Simulation summary

In2SeS (space group Pmn21), sheet, 1 layer by rVV10 → cleavage energy 0.3 J/m²
AlInS3 (space group C2/m, #12), nanosheet, number of layers: 1 by DFT (LDA) → cleavage energy 0.2 J/m²
LaHBr2 (space group P63/mmc, #194), nanosheet, 3L by vdW-DF2 → cleavage energy 0.2 J/m²
WTaS3Te (space group Cm, #8), nanosheet, 2L by r²SCAN+D3(BJ) → cleavage energy 0.5 J/m²
MoSSe (space group Pmmn, #59), nanosheet, 2L by r²SCAN+D3(BJ)-ATM → cleavage energy 0.3 J/m²
PtHf3S4Te4 (space group P2/m, #10), nanosheet, number of layers: 1 by rVV10 → cleavage energy 0.3 J/m²
Sc2CF2 (space group P-3m1, #164), nanosheet, 4L by PET-MAD-S 1.6+D3(BJ) (machine-learned potential) → cleavage energy 0.6 J/m²
Ti2CF2 (space group P-3m1, #164), nanosheet, 2L by rVV10 → cleavage energy 0.4 J/m²